1. V2AlN (P6_3/mmc), (11-20)-oriented surface, t_film = 7.1 Å: r2SCAN electron work function 3.78 eV
2. In2SbTe (P4/mmm), (110) surface, 9.1 Å film: r2SCAN (remark: doubtful) electron work function 4.37 eV
3. TaRh2Al (P4/mmm), (110)-oriented surface, t_film = 6.1 Å: HSE06 electron work function 4.67 eV
4. CaY2Te3 (P-3m1), (11-20)-oriented surface, t_film = 8.7 Å: PBEsol electron work function 3.13 eV